According to r²SCAN, a-SiOₓ, x = 1.75, with a single Co interstitial (charge state +1, ground-state site in each structural model, averaged over models) (remark: this method missed its lab check; the glass is a bond-switching model) has a distance from Co to its nearest atom of 2.01 Å.
At the r²SCAN level, Co_Si at the 60° perfect dislocation in Si (silicon) in Fd$\bar{3}$m, No. 227 (Burgers vector 1/2⟨110⟩, line along ⟨110⟩, glide plane (111), core structure: glide set, with a 5/7 ring and its core atoms paired along the line, one defect per 15.4 Å of line) shows a distance from Co to its nearest atom (in the bulk, charge -1) of 2.25 Å, a Löwdin charge of Co (in the bulk, charge -1) of 0.56 e and a Hirshfeld moment of Co (in the bulk, charge -1) of 1.35 μB.